Computed values

Hf2PtS6 (P-3m1, trigonal)
functional: rev-vdW-DF2
V/N: 20.9 Å³/atom

HgIn4P4Se (R3m, rhombohedral)
functional: DFT-r2SCAN
formation enthalpy: -0.36 eV/atom

TiCoNi4Al8 (P2/m)
functional: DFT-r2SCAN
formation enthalpy: -0.56 eV/atom

Be2Ag4SiGeS8 (Amm2)
functional: PET-MAD-S 1.6 (machine-learned potential)
bulk modulus K: 67 GPa

Sc2IrNi2Pt (C2/c), +3.38% shear strain between [001] and [010]
functional: r2SCAN+rVV10
average DOS within approximately ±0.4 eV of the Fermi level: 0.813 states/eV per atom
strain energy per atom: 4.284 meV atom⁻¹
σ_shear: 2.696 GPa

BeZn6Te7 (R3, rhombohedral)
functional: DFT-HSE06
electron band mass: 0.13 m_e

MnCo2In3 (P4/mmm, tetragonal)
functional: DFT-PBEsol
cell length a: 3.020 Å
cell length c: 10.00 Å
mass density: 9.417 g/cc
average nearest-neighbor distance: 2.686 Å

ordered In0.25Al0.75Sb0.25As0.75 (P3m1, trigonal)
functional: DFT-HSE06
calculated direct gap Eg,dir: 1.048 eV

elemental phosphorus (P2/m, monoclinic)
functional: HSE06+D3(BJ)
average DOS within approximately ±0.4 eV of the Fermi level: 0.037 states/eV per atom
polycrystalline shear modulus in the Voigt-Reuss-Hill approximation: 32.63 GPa
Young's modulus (Voigt–Reuss–Hill average): 76.82 GPa
Poisson's ratio (Hill): 0.177
experimental value: P (white, I-43m): shear modulus = 1.77 GPa, Young's modulus = 4.61 GPa, Poisson's ratio = 0.335

RhPt2AlGa (Cmmm, orthorhombic), biaxial ε∥ = -1.2%, (100) plane
functional: DFT-PBEsol
calculated band-gap energy: 0.00 eV

Ga2TaSbO8 (Cmmm, orthorhombic)
functional: DFT-PBEsol
calculated direct gap Eg,dir: 1.618 eV

ordered TiTa0.5Nb0.5CuAl5 (I4/mmm, tetragonal)
functional: MACE-MPA-0 (machine-learned potential)
remark: without LO-TO splitting
top zone-centre optical mode: 360 1/cm

Ti2Mo2Ru (I4/mmm, tetragonal), -1.2% [100] uniaxial strain
functional: DFT-PBEsol
V/N: 14.7 Å³/atom

TlPbBr3 (Pm-3m, cubic)
functional: DFT-r2SCAN
mass density: 5.330 g/cc
average nearest-neighbor distance: 3.181 Å
cell length a: 5.876 Å
minimum distance from Pb to any other atom: 2.938 Å

Sn3P4 (P-43m, cubic)
functional: DFT (LDA)
V/N: 23.9 Å³/atom

magnesium orthostannate (C2/m, monoclinic), +0.75% [100] uniaxial strain
functional: DFT-r2SCAN
V/N: 11.5 Å³/atom

Ba2SnTiO6 (Fm-3m, cubic), -4.5% [110] uniaxial strain
functional: PET-MAD-S 1.6 (machine-learned potential)
strain energy per atom: 24.70 meV atom⁻¹
longitudinal stress in uniaxial tension (+) or compression (−): -13.39 GPa

YSc4N5 (R-3m), -1% uniaxial strain along [1-100]
functional: DFT-r2SCAN
cell length a: 3.223 Å
cell length c: 39.83 Å
mass density: 4.682 g/cc
average nearest-neighbor distance: 2.271 Å
minimum first-shell coordination distance d_min of Sc: 2.260 Å
longest Sc–neighbour distance in the first coordination sphere: 2.279 Å

SrRhO3 (Imma)
functional: PBEsol+DMFT
largest local d moment surviving at long times in the paramagnet: 0.516 μ_B
largest instantaneous d-shell magnetic moment: 1.407 μ_B
quasiparticle mass renormalization: 1.543

In2B2PAs3 (Cm, monoclinic), biaxial ε∥ = -0.75%, (010) plane
functional: DFT-r2SCAN
strain energy per atom: 1.395 meV atom⁻¹
mean in-plane stress (negative in compression): -1.456 GPa

Ni3Pd3AgBi (Amm2), spins alternating (001) planes
functional: HISS
net magnetization: 0.00 μB/atom

Nb3NiO8 (Cm, monoclinic)
functional: SevenNet-0 (machine-learned potential)
V/N: 13.8 Å³/atom

CaB2Se4 (Cccm, orthorhombic), at the lattice parameters of CaB2S4
functional: DFT-PBEsol
Debye temperature from elastic constants: 376.6 K

Cu2SnAs2 (I-42d, tetragonal)
functional: DFT-PBEsol
reflectivity R(λ = 589 nm): 56.79 %
real part of the complex refractive index at 589 nm: 4.413
589 nm extinction coefficient: 3.399
real part of the complex refractive index at 193 nm: 1.090
193 nm extinction coefficient: 2.364